Calculated properties

## N₂O adsorbed on Ru(0001) already carrying 2.9 PF₃ adsorbates per square nanometre, lateral cell area: 1.02 nm²
rev-vdW-DF2 results
remark: this method missed its lab check on clean surfaces; an adsorbed state may be short-lived
coverage-induced change in adsorption energy from the clean surface (positive if weaker): 0.06 eV